Compound & Symmetry & System & Method & Remark & ΔE$_f$ [eV] \\
\hline
Cu1 Rh2 Si1 & P4/mmm, #123 & Si$_{\mathrm{Cu}}^{0}$ defect, 32-atom supercell, elemental reference states & PBEsol & - & -1.85 \\
TiSn3NbS10 & P3m1 & neutral Sn vacancy (site 1 of 3), 45-atom cell, from the pure elements & r²SCAN & doubtful: it includes the strain energy of another functional's geometry & 6.41 \\
Au1 Cr1 F6 & R$\bar{3}$, #148 & V$_{\mathrm{Au}}^{0}$ defect, 32-atom supercell, elemental reference states & PBEsol & - & -0.32 \\
Ca1 Cu6 Sb4 & P3, #143 & V$_{\mathrm{Sb}}^{0}$ defect (7-fold site), 33-atom supercell, elemental reference states & HSE06 & doubtful: it includes the strain energy of another functional's geometry & 0.21 \\
Al8 Cu4 Yb1 & Immm, #71 & V$_{\mathrm{Al}}^{0}$ defect (14-fold site), 26-atom supercell, elemental reference states & PET-OMat-S (machine-learned potential) & - & 0.87 \\
In3 Mg3 Ni1 Rh2 & P$\bar{6}$2m, #189 & Mg$_{\mathrm{Rh}}^{0}$ defect, 27-atom supercell, elemental reference states & MACE-MPA-0 (machine-learned potential) & - & 0.78 \\
Al4 As1 P1 Sb2 & I$\bar{4}$, #82 & V$_{\mathrm{Sb}}^{0}$ defect (site 2 of 2), 40-atom supercell, elemental reference states & PBEsol & - & 3.58 \\
Ag8 Cu1 & P$\bar{3}$m1, #164 & Cu$_{\mathrm{i}}^{0}$ defect, 36-atom host supercell, Ag-rich regime & PBEsol & - & 1.37 \\
Ag1 Mg5 Zn2 & Fmmm, #69 & V$_{\mathrm{Ag}}^{0}$ defect, 32-atom supercell, elemental reference states & PBEsol & - & 1.12 \\
Cs2 Hf1 Li2 Se4 & C222, #21 & O$_{\mathrm{i}}^{0}$ defect, 36-atom supercell, elemental reference states & HSE06 & - & -1.18 \\
Al1 Pd5 Pt2 & Pbam, #55 & Pd$_{\mathrm{Al}}^{0}$ defect, 32-atom supercell, elemental reference states & r²SCAN+SOC & doubtful: it includes the strain energy of another functional's geometry & 2.52 \\
ordered In$_{0.625}$Ga$_{0.375}$As & P3m1, #156 & Ga$_{\mathrm{In}}^{0}$ defect (site 3 of 3), 32-atom supercell, elemental reference states & LDA & doubtful: it includes the strain energy of another functional's geometry & -0.06 \\
TiPt6Ga & P4/mmm & neutral Pt vacancy (next to 4 Ga and 8 Pt), 32-atom cell, from the pure elements & r²SCAN+SOC & doubtful & 1.13 \\
Ag1 Bi1 Ca2 Se4 & P2/m, #10 & V$_{\mathrm{Bi}}^{0}$ defect, 32-atom supercell, elemental reference states & HSE06 & doubtful: it includes the strain energy of another functional's geometry & 3.96 \\
Mg4 Sn3 & Immm, #71 & Sn$_{\mathrm{Mg}}^{0}$ defect (next to 7 Mg and 5 Sn), 35-atom host supercell, Mg-rich regime & r²SCAN & - & 0.67 \\
In5 Pt1 Zr1 & P4/mmm, #123 & C$_{\mathrm{i}}^{0}$ defect, 28-atom supercell, elemental reference states & SOGGA & doubtful: it includes the strain energy of another functional's geometry & 2.80 \\
Hf2 Nb1 O8 Sc1 & I$\bar{4}$, #82 & Sc$_{\mathrm{Hf}}^{0}$ defect (8-fold site), 24-atom supercell, elemental reference states & LDA & doubtful: it includes the strain energy of another functional's geometry & 2.73 \\
Ba2 In2 O5 & Pmm2, #25 & V$_{\mathrm{O}}^{0}$ defect (site 4 of 4), 36-atom supercell, elemental reference states & r²SCAN+rVV10 & doubtful: it includes the strain energy of another functional's geometry & 3.03 \\
Al3 As4 Ga2 P1 & Imm2, #44 & Al$_{\mathrm{As}}^{0}$ defect (site 2 of 4), 30-atom supercell, elemental reference states & r²SCAN & - & 3.63 \\
Ca1 H1 Sb1 Zn1 & P3m1, #156 & V$_{\mathrm{Zn}}^{0}$ defect, 36-atom supercell, elemental reference states & PBEsol & - & 1.71 \\
KAlS2 & C2/c & neutral S vacancy, 32-atom cell, from the pure elements & PBEsol & - & 3.41 \\
Au4 Mg1 Si3 Sr2 & P$\bar{4}$m2, #115 & V$_{\mathrm{Mg}}^{0}$ defect, 40-atom supercell, elemental reference states & MS-B86bl & doubtful: it includes the strain energy of another functional's geometry & 0.77 \\
C5 Nb3 V1 W1 & R3m, #160 & Nb$_{\mathrm{V}}^{0}$ defect, 40-atom supercell, elemental reference states & HSE06 & doubtful: it includes the strain energy of another functional's geometry & -0.94 \\
Al3 Pt1 Rh1 Ru1 & Amm2, #38 & V$_{\mathrm{Al}}^{0}$ defect (next to 6 Al, 2 Pt, 4 Rh and 2 Ru), 24-atom supercell, elemental reference states & r²SCAN-L & doubtful: it includes the strain energy of another functional's geometry & 2.42 \\